## YAl4N5 (space group I4/m)
PET-OMAD-S+D3(BJ) (machine-learned potential) results
C44: 146.3 GPa
Poisson's ratio νH in the Hill approximation: 0.225
vL (polycrystal): 9.669 km s⁻¹
polycrystalline transverse sound velocity: 5.762 km s⁻¹
elastic Debye temperature θD: 896.6 K